Calculated properties

With r2SCAN, we obtain for MgHfRh4Zn2 [P4/mmm, No. 123] (100% unlike-species pairs, P4/mmm ordering) a lattice constant a of 4.343 Å, a lattice constant c of 6.148 Å, a density of 10.67 g/cm³ and a mean distance to the nearest neighbour of 2.654 Å.